DFT results

We ran DFT (PBE) on a (010) slab of ordered Cd0.5Zn0.5O in Pmn2_1, no. 31 (6.1 Å thick film) (remark: doubtful: it includes the strain energy of another functional's geometry) and found that its surface energy per unit area is 1.91 J m-2. We ran DFT (PBEsol) on ordered PtSi0.5Ge0.5 in Pmc2_1, no. 26 (remark: doubtful: it includes the strain energy of another functional's geometry) and found that its formation energy per atom is -0.59 eV/atom. When InGa2Al3Sb6 in C2, no. 5 is calculated with DFT (PBE), the conduction-band effective mass is 0.03 m_0. We ran HSE06@PBE on the (001) surface of Na4SnS4 in P-421c (14.0 Å film) and found that its VBM depth below vacuum is 6.64 eV. When ordered In0.5Ga0.5Se in R3m, no. 160 is calculated with DFT-LDA, the average volume per atom is 26.0 A^3/atom. When a (11-20) slab of ordered Cd0.5Zn0.5Te in R3m, no. 160 (4.4 Å thick film) is calculated with PBEsol+D3(BJ) (remark: doubtful: it includes the strain energy of another functional's geometry), the surface energy per unit area is 0.49 J m-2. We ran DFT (PBE) on a neutral N vacancy in AgNO3 in R3c (40-atom cell) and found that its highest spin magnetic moment among all atomic sites is 0.293 μ_B. We ran HSE03 on Si_{Sb} in lithium zinc antimonide (LiZnSb) in F-43m, no. 216 (sublattice concentration 1/8) (remark: doubtful) and found that its net μ_spin per cell is 0.249 μ_B and its highest spin magnetic moment among all atomic sites is 0.025 μ_B.